Crystal	Space group	System	Functional	Remark	Result
loss of one H atom from adsorbed HCN to the Al/Sc-terminated Al3Sc(111) surface, leaving CN* and H*	-	-	r²SCAN+rVV10//rev-vdW-DF2	the same calculation in rev-vdW-DF2 missed its lab check	forward barrier Ea,fwd, referenced to the adsorbed reactant 1.21 eV; transition-state energy referenced to the vapor-phase reactant -0.73 eV
BN	F-43m	in tension along [111], other stresses relaxed	RPBE	the same calculation in r2SCAN missed its lab check	ideal tensile strength (ITS, first local maximum in true stress) 52.1 GPa